With SevenNet-0+D3(BJ) (machine-learned potential), we obtain for ZrTi<sub>3</sub>SO<sub>7</sub> [Cm] (remark: doubtful: the cell and its end members may not have kept one structure) an energy of mixing from ZrTi3O8 and ZrTi3S8 in the Cm structure of 90.21 meV/atom. Calculations on ZrTi<sub>3</sub>S<sub>4</sub>O<sub>4</sub> [Cm] with SevenNet-0+D3(BJ) (machine-learned potential) (remark: doubtful: the cell and its end members may not have kept one structure) yield an energy of mixing from ZrTi3O8 and ZrTi3S8 in the Cm structure of 89.06 meV/atom.